First-principles data

optB88-vdW gives YScInN3 (Imm2) an electron effective mass of 0.41 electron masses.
PBEsol+D3 predicts that magnesium zinc oxide (Mg₂Zn₃O₅) (R3m) (-3% uniaxial strain along [0001]) has an electron effective mass of 0.22 electron masses.
revPBE predicts that indium yttrium oxide (InYO₃) (P3m1) has an electron effective mass of 0.30 electron masses.
GLLB-SC predicts that LiAsO₃ (lithium metaarsenate) (R3̄c) (+1% biaxial strain in the (0001) plane) has an electron effective mass of 0.55 electron masses.
DFT-PBEsol gives Ga5ScN6 (R3) (on the lattice of Ga5AlN6) an electron effective mass of 0.23 electron masses.
DFT (LDA) gives ScB6N7 (Fmm2) (on the lattice of AlB6N7) an electron effective mass of 0.69 electron masses.
DFT-PBE gives hafnium zirconium sulfide (HfZr₃S₈) (I4̄2m) an electron effective mass of 0.28 electron masses.
r2SCAN+rVV10 predicts that Ga4TeSe3 (P3m1) (-0.5% biaxial strain in the (0001) plane) has an electron effective mass of 0.12 electron masses.
SCAN predicts that lanthanum yttrium aluminum oxide (LaYAl₂O₆) (Pm) has an electron effective mass of 0.52 electron masses.
DFT (LDA) predicts that AlInSeTe (P3m1) (+0.8% biaxial strain in the (0001) plane) has an electron effective mass of 0.10 electron masses.
DFT-r2SCAN predicts that strontium arsenide (Sr₃As₄) (Fdd2) (on the lattice of Sr3P4) has an electron effective mass of 0.34 electron masses.
DFT-PBE predicts that scandium gallium nitride (ScGaN₂) (R3̄m) has an electron effective mass of 0.51 electron masses.
LDA+U predicts that grattarolaite (Fe₃PO₇) (+2.4% biaxial strain in the (0001) plane, other dimensions held) (remark: not the ground state; doubtful) has an electron effective mass of 2.78 electron masses.
DFT (LDA) predicts that HfSi₂GeO₈ (P1̄) has an electron effective mass of 0.50 electron masses.
rVV10 gives indium aluminum phosphide (In₄AlP₅) (Imm2) (-0.8% biaxial strain in the (100) plane) an electron effective mass of 0.07 electron masses.
optB88-vdW predicts that MgGeNP (P3m1) has an electron effective mass of 0.31 electron masses.
DFT-PBEsol gives HfTiO4 (P21) (remark: doubtful) an electron effective mass of 2.16 electron masses.
SCAN predicts that potassium zinc phosphide (K₄ZnP₂) (R3̄m) has an electron effective mass of 0.29 electron masses.
DFT (LDA) gives AlGa₂As₂Sb (Imm2) an electron effective mass of 0.04 electron masses.
DFT-r2SCAN gives LaBa₂SbO₆ (R3̄) (+2.25% shear strain between [1-100] and [11-20]) (remark: doubtful) an electron effective mass of 0.63 electron masses.
When GaSe (P63/mmc) is measured, the electron mass is 1.6 m_e (hexagonal, along c). DFT-r2SCAN predicts that beta-gallium selenide (P6₃/mmc) (remark: doubtful) has an electron effective mass of 0.13 electron masses.
DFT-PBEsol gives Ta₂O₅ (tantalum pentoxide) (Pmm2) (-2.4% uniaxial strain along [010]) an electron effective mass of 0.59 electron masses.
PBEsol+D3 gives magnesium zinc iodide (MgZnI₄) (P2/m) an electron effective mass of 0.46 electron masses.
DFT-PBE predicts that barium calcium hafnium oxide (BaCaHf₂O₆) (P4/mmm) has an electron effective mass of 0.50 electron masses.
DFT-r2SCAN predicts that PbSi₇C₈ (Pm) has an electron effective mass of 0.27 electron masses.
optB88-vdW predicts that arsenopyrite iron arsenic sulfide (-1% biaxial strain in the (100) plane) has an electron effective mass of 2.64 electron masses.
When unstrained TiO2 (anatase, I41/amd) is measured, the electron mass is 1 m_e (approximate). DFT (LDA) gives titanium dioxide(B) (+1.5% biaxial strain in the (001) plane) (remark: doubtful) an electron effective mass of 2.32 electron masses.
DFT-r2SCAN gives TiZrSrBaO₆ (Pmmm) an electron effective mass of 0.66 electron masses.
DFT-r2SCAN gives GaK₂BO₄ (F4̄3m) an electron effective mass of 0.44 electron masses.
rSCAN predicts that TiSiO₄ (titanium orthosilicate) (F4̄3m) has an electron effective mass of 4.18 electron masses.
DFT-PBEsol gives LaLuO₃ (lanthanum lutetium oxide) (P3m1) an electron effective mass of 1.07 electron masses.
DFT-PBEsol predicts that yttrium scandium gallium nitride (Y₆ScGaN₈) (P2/m) (+2.4% biaxial strain in the (001) plane, other dimensions held) (remark: doubtful: the gap is so narrow that the bands may be inverted) has an electron effective mass of 0.20 electron masses.